DFT results

We ran harmonic transition-state theory on RPBE//rev-vdW-DF2 on the reaction Mo(PhEt)2* → Mo(PhEt)* + PhEt* on Mo(321) precovered with 0.6 PhEt per nm² (1.67 nm² cell, PhEt: ethylbenzene) (remark: any barrier to entering the layer is left out; may be too fast, as any rise to the separated fragments isn't counted) and found that its base-10 logarithm of the reaction probability per incident gas molecule at 300 °C, if not blocked by the layer is 0.0.
We ran harmonic transition-state theory on rev-vdW-DF2 on the elementary step WO₂Cl₂* → WOCl₂* + O* on tetragonal WSi₂(112) (Si termination) with CH₃ pre-adsorbed at 4.8 per nm² (cell cross-section 1.24 nm^2) (remark: this method missed its lab check on clean surfaces' barriers; the saddle has no imaginary mode on a rigid slab; the surface itself rearranges; the layer rearranges into a higher form than its reference, and a lower one may exist; may be too fast, as any rise to the separated fragments isn't counted) and found that its base-10 logarithm of the reaction probability per incident gas molecule at 300 °C, if not blocked by the layer is 0.0.
When the reaction AlI3* → AlI2* + I* on Al-terminated θ-CuAl2(001) precovered with 2.2 dmap per nm² (1.83 nm² cell, dmap: 1-dimethylamino-2-propoxide) is calculated with harmonic transition-state theory on optB88-vdW//rev-vdW-DF2 (remark: the same calculation in rev-vdW-DF2 missed its lab check on clean surfaces' barriers; the surface itself rearranges; any barrier to entering the layer is left out; may be too fast, as any rise to the separated fragments isn't counted), the base-10 logarithm of the reaction probability per incident gas molecule at 300 °C, if not blocked by the layer is 0.0.
We ran harmonic transition-state theory on RPBE//rev-vdW-DF2 on the step Ir(acac)3* → Ir(CH₃C(O)CC(CH₃)O)(acac)2* + H* on the (211) face of iridium precovered by 5.5 CO adsorbates per nm² (1.82 nm² cell, acac: acetylacetonate) (remark: any barrier to entering the layer is left out; may be too fast, as any rise to the separated fragments isn't counted) and found that its base-10 logarithm of the reaction probability per incident gas molecule at 300 °C, if not blocked by the layer is -35.4.
We ran harmonic transition-state theory on rev-vdW-DF2 on the reaction Ni(Me-amd)2* → Ni(CH3NC(CH3)NCH2)(Me-amd)* + H* on Al/Ni-terminated NiAl(110) precovered with 5.5 C2H5 per nm² (1.64 nm² cell, Me-amd: N,N'-dimethylacetamidinate) (remark: this method missed its lab check on clean surfaces' barriers; the barrier may be far too high, as the path may not begin at the reactant's lowest pose; counts from the reactant's rearranged layer; the top may be too high, as its layer is in a higher form than the reactant's; the search may have missed a lower arrangement of the layer; getting through the layer probably has a higher barrier; may be too fast, as any rise to the separated fragments isn't counted) and found that its base-10 logarithm of the reaction probability per incident gas molecule at 300 °C, if not blocked by the layer is -18.2.
We ran harmonic transition-state theory on r2SCAN+rVV10//rev-vdW-DF2 on the reaction SiH3N(CH3)2* → N(CH3)2* + SiH3* on Ni/Si-terminated NiSi(111) precovered with 1.9 (EtCp) per nm² (1.54 nm² cell) (remark: the same calculation in rev-vdW-DF2 missed its lab check on clean surfaces' barriers; any barrier to entering the layer is left out; may be too fast, as any rise to the separated fragments isn't counted) and found that its base-10 logarithm of the reaction probability per incident gas molecule at 300 °C, if not blocked by the layer is -1.1.
When the surface reaction O₂(a) → 2 O(a) on rhodium (111) precovered with 2.5 Me-amd per square nanometre (1.57 nm² cell, Me-amd: N,N'-dimethylacetamidinate) is calculated with harmonic transition-state theory on optB88-vdW//rev-vdW-DF2 (remark: the same calculation in rev-vdW-DF2 missed its lab check on clean surfaces' barriers; any barrier to entering the layer is left out), the base-10 logarithm of the reaction probability per incident gas molecule at 300 °C, if not blocked by the layer is 0.0.
When the reaction ScCp3* → Sc(cyclo[CCHCHCHCH])Cp2* + H* on Al/Sc-terminated Al3Sc(111) precovered with 15.3 Al per nm² (cell cross-section 2.03 nm^2) is calculated with harmonic transition-state theory on RPBE//rev-vdW-DF2 (remark: the barrier may be too high, as the path starts above the reactants' lowest state; the surface itself rearranges; a lower path, on which other bonds change too, may exist; the barrier may be too low, as DFT didn't follow the whole path; may be too fast, as any rise to the separated fragments isn't counted), the base-10 logarithm of the reactive sticking coefficient at 300 °C is -15.6.
When the reaction Si3H8* → SiH3SiHSiH3* + H* on Si-terminated NbSi2(10-12) precovered with 7.8 CH3 per nm² (1.53 nm² cell) is calculated with harmonic transition-state theory on optB88-vdW//rev-vdW-DF2 (remark: the same calculation in rev-vdW-DF2 missed its lab check on clean surfaces' barriers; the barrier may be too high, as the path starts above the reactants' lowest state; the surface itself rearranges; the layer rearranges into a higher form than its reference, and a lower one may exist; may include a further rebuilding of the surface), the base-10 logarithm of the reaction probability per incident gas molecule at 300 °C, if not blocked by the layer is -14.7.
When the reaction Ru(cymene)(chd)* → Ru(cyclo[CH2CHCHCHCHCH])(cymene)* + H* on Ru(10-15) precovered with 5.9 NH per nm² (1.69 nm² cell, chd: 1,3-cyclohexadiene, cymene: p-cymene) is calculated with harmonic transition-state theory on RPBE//rev-vdW-DF2 (remark: the layer rearranges into a higher form than its reference, and a lower one may exist; the search may have missed a lower arrangement of the layer; may be too fast, as any rise to the separated fragments isn't counted), the base-10 logarithm of the reaction probability per incident gas molecule at 300 °C, if not blocked by the layer is -24.6.
When the reaction Ru(CO)4* → Ru(CO)3* + CO* on Ru/Si-terminated CsCl-type RuSi(110) precovered with 10.3 H per nm² (cell cross-section 0.97 nm^2) is calculated with harmonic transition-state theory on r2SCAN+rVV10//rev-vdW-DF2 (remark: the same calculation in rev-vdW-DF2 missed its lab check on clean surfaces' barriers; the layer rearranges into a higher form than its reference, and a lower one may exist; only an estimate, as no saddle converged; may be too fast, as any rise to the separated fragments isn't counted), the base-10 logarithm of the reaction probability per incident gas molecule at 300 °C, if not blocked by the layer is 0.0.
We ran harmonic transition-state theory on optB88-vdW//rev-vdW-DF2 on the decomposition of Al(CH₃)₂Cl* to Al(CH₃)₂* + Cl* over aluminum-terminated Al₃Ta(110) with preadsorbed tantalum (17.9 atoms/nm²) (cell cross-section 1.4 nm^2) (remark: the same calculation in rev-vdW-DF2 missed its lab check on clean surfaces' barriers; no saddle was found on the path; may be too fast, as any rise to the separated fragments isn't counted) and found that its base-10 logarithm of the reactive sticking coefficient at 300 °C is 0.0.